Simulation summary

Ti5Ga [Cmmm]; GGA-PBEsol; formation energy per atom: -0.21 eV/atom
KSbI4 [C2/m], -0.75% biaxial strain in the (100) plane; HSE06+D3; cell volume per atom: 43.9 Å³ per atom
ScSb$_{3}$Se$_{6}$ [R-3m, rhombohedral]; r2SCAN-L (remark: doubtful: it includes the strain energy of another functional's geometry); E − E(R3m order, 17% unlike pairs): 3.052 meV atom⁻¹
Mn$_{2}$Mo [C2/m, monoclinic]; SevenNet-l3i5 (machine-learned potential); lowest ω$_{opt}$(Γ) (< 0 if imaginary): 73.55 cm^-1